| formula | case | functional | remark | result |
|---|---|---|---|---|
| a free-standing (100) film of 6 cation layers cut from antipolar orthorhombic (Pbca) ZrO2 | indexed on a 10.1 × 5.3 × 5.1 Å cell, with 2 HCl taken up on each face per 27 Å² cell | r²SCAN+rVV10 | not checked against measurements; sensitive to the arrangement of H; the k-mesh can miss a band edge | electron affinity (from the bulk band edge, mean of both faces) 4.50 eV |
| freestanding (001)-oriented rutile TiO2 (P42/mnm) film 10 cation layers thick | 2×2 supercell, 4 HCl adsorbed on each surface per 84 Å² cell | r²SCAN+rVV10 | not checked against measurements; sensitive to the arrangement of H; the k-mesh can miss a band edge | electron affinity (from the bulk band edge, mean of both faces) 5.79 eV |
| free-standing Hf0.5Zr0.5O2 slab (parent phase: polar orthorhombic Pca21, orientation: (010), cation layers: 4) | polar axis along c, alternating Hf and Zr planes, 2 H2O adsorbed per 27 Å² surface cell on each side | r²SCAN+rVV10 | not checked against measurements; sensitive to the arrangement of H; the k-mesh can miss a band edge | electron affinity (from the bulk band edge, mean of both faces) 2.43 eV |
| substrate-free ultrathin HfO2 film (polar orthorhombic Pmn21 parent phase, (010) orientation, 4 cation layers) | 3.4 x 5.1 x 3.8 Å reference cell for hkl, uncovered surfaces | one-shot HSE06 on r²SCAN+rVV10 orbitals and geometries | not checked against measurements; the k-mesh can miss a band edge | electron affinity (from the bulk band edge, mean of both faces) 3.12 eV |
| a free-standing (110) film of 10 cation layers cut from zinc blende (F-43m) AlN | indexed on a 4.4 × 4.4 × 4.4 Å cell, bare | r²SCAN+rVV10 | not checked against measurements; the k-mesh can miss a band edge | electron affinity (from the bulk band edge, mean of both faces) 2.54 eV |
| free-standing β-Ga2O3 (100) slab (C2/m phase) with 6 cation layers | indices based on a 12.2 × 3.0 × 5.8 Å unit cell, 2×1 supercell, coverage of 2 HF per 35 Å² on each side | r²SCAN+rVV10 | not checked against measurements; sensitive to the arrangement of H; the k-mesh can miss a band edge | electron affinity (from the bulk band edge, mean of both faces) 4.69 eV |
| a free-standing (110) film of 4 cation layers cut from rutile (P42/mnm) GeO2 | bare | r²SCAN+rVV10 | not checked against measurements; the k-mesh can miss a band edge | electron affinity (from the bulk band edge, mean of both faces) 6.08 eV |
| freestanding (101)-oriented rutile SnO2 (P42/mnm) film 6 cation layers thick | HCl adsorbed on both faces, 1 per 27 Å² on each | one-shot HSE06 on r²SCAN+rVV10 orbitals and geometries | not checked against measurements; sensitive to the arrangement of H; a one-shot gap may be too wide; the k-mesh can miss a band edge | electron affinity (mean of both faces) 6.08 eV; calculated band gap (counting any surface states) 2.96 eV |
| a free-standing (110) film of 10 cation layers cut from rock salt (Fm-3m) MgO | at -2% biaxial strain, bare | one-shot HSE06 on r²SCAN+rVV10 orbitals and geometries | not checked against measurements; the k-mesh can miss a band edge | electron affinity (from the bulk band edge, mean of both faces) -0.37 eV |